HSE06-D3(BJ)//r²SCAN+rVV10 gives the reaction Zn-O-H* + ZrCl4 → Zn-O-ZrCl3* + HCl (next cycle's ligand exchange; following O-H* + ZnMe2 → O-ZnMe* + CH4 and then O-ZnMe* + H2O → O-Zn(OH)* + CH4; the grafted Zn is bonded to one O and one OH of the surface) on α-cristobalite SiO2(101) slab with 4.9 single Si–OH groups per square nanometer of surface (A_cell = 1.63 nm²) a lowest unoccupied orbital energy of the slab on the vacuum scale after the step, once any gaseous product has left of -2.63 eV.

r²SCAN+rVV10 predicts that the reaction B(C2H5)3(g) + NH2* → NH(B(C2H5)2)* + C2H6(g) (exchange with a surface group; the two bonds swap partners) at a surface Al atom on AlN(0001) with H covering the rest of the surface (H on three top atoms in four, a neighbouring Al bears H, 1.00 nm² cell) (remark: its k-points omit Γ, so the gap may be too wide; the surface rearranged as it relaxed) has a lowest unoccupied orbital energy of the slab on the vacuum scale after the step, once any gaseous product has left of -3.19 eV.

HSE06-D3(BJ)//r²SCAN+rVV10 gives the etch step (*N)2Si(OH)2 + H2O(g) + H2O(g) → (*N)Si(OH)3 + *NH + H2O(g) (H2O breaking the Si-N back bond, with a second H2O as the proton's relay; once the site has reacted with 1 H2O) on β-Si3N4(10-10) with NH2 and NH coverages of 4.5 and 4.5 nm⁻² (A_cell = 1.32 nm²) a lowest unoccupied orbital energy ε_LUMO of the slab relative to E_vac (post-step, any volatile product removed) of -0.88 eV.

r²SCAN+rVV10 predicts that the reaction Si(SiH3)4(g) + H* → Si(SiH3)3* + SiH4(g) (exchange with a surface group; the two bonds swap partners) at a surface Si atom on H/Si(001)-(2×1) surface (A_cell = 2.36 nm²) (remark: its k-points omit Γ, so the gap may be too wide) has a lowest unoccupied orbital energy of the slab on the vacuum scale after the step, once any gaseous product has left of -3.41 eV.

r²SCAN+rVV10 gives the etch step (*C)3CH + HF(g) → (*C)3CF + H2(g) (HF replacing H) on H-terminated diamond(111) with a single H on every uppermost C atom (A_cell = 0.88 nm²) (remark: its k-points omit Γ, so the gap may be too wide) a lowest unoccupied orbital energy ε_LUMO of the slab relative to E_vac (post-step, any volatile product removed) of -0.87 eV.

HSE06-D3(BJ)//r²SCAN+rVV10 predicts that the reaction O-H* + O-Ta(NMe2)4* → (O)2Ta(NMe2)3* + HNMe2 (later ligand exchange; following O-H* + Ta(NMe2)5 → O-Ta(NMe2)4* + HNMe2; the grafted Ta is bonded to one O of the surface) on hydroxylated α-Al2O3(0001), with 15.3 bridging OH per nm² (1.37 nm² cell) has a lowest unoccupied orbital energy of the slab on the vacuum scale after the step, once any gaseous product has left of -0.88 eV.

HSE06-D3(BJ)//r²SCAN+rVV10 gives the etch step (*Ge)2(*GeH)Si(OH) + H2O(g) + H2O(g) → (*Ge)(*GeH)Si(OH)2 + *GeH + H2O(g) (H2O breaking the Si-Ge back bond, with a second H2O as the proton's relay) on slab of Si0.5Ge0.5(100) with OH and H bonded to the Si and Ge atoms of each dimer, respectively, on alternating sides of the row (attack on the 2.39 Å bond of the Si with pre-reaction bonds to O (1.66 Å) and Ge (2.39, 2.39, 2.46 Å), in a cell of 1.22 nm²) (remark: its k-points omit Γ, so the gap may be too wide; one random arrangement of the alloy) a lowest unoccupied orbital energy ε_LUMO of the slab relative to E_vac (post-step, any volatile product removed) of -2.88 eV.

HSE06-D3(BJ)//r²SCAN+rVV10 gives the reaction N-H* + SiH3(NiPr2) → N-SiH3* + HNiPr2 (first ligand exchange) on aminated monoclinic HfO2(001), with 3.8 bridging NH2 and 3.8 bridging OH per nm² (A_cell = 1.06 nm²) a lowest unoccupied orbital energy of the slab on the vacuum scale after the step, once any gaseous product has left of -1.94 eV.

HSE06-D3(BJ)//r²SCAN+rVV10 gives the reaction O-H* + HfCp(NMe2)3 → O-Hf(C5H5)(NMe2)2* + HNMe2 (first ligand exchange) on a-InGaZnO4 surface with an areal OH density of 6.9 × 10¹⁴ cm⁻² (A_cell = 1.16 nm²) (remark: one patch of a glass that a learned potential made) a lowest unoccupied orbital energy of the slab on the vacuum scale after the step, once any gaseous product has left of -3.36 eV.